First-principles data

Ni2CoBr6 (space group C2/m, #12) by r2SCAN+U+rVV10 shifted to the HSE06 gap => 589 nm refractive index along an indicatrix axis inclined at 29° to a 2.09, RI at 589 nm (45° from the c axis) 2.17, refractive index at 589 nm for light polarized along b 2.17
Sc8C3OSe3 (space group R-3m) by r2SCAN => reflectivity for light of wavelength 450 nm 37 %, reflectivity for light of wavelength 550 nm 34 %, reflectivity for light of wavelength 633 nm 32 %, reflectivity for light of wavelength 650 nm 30 %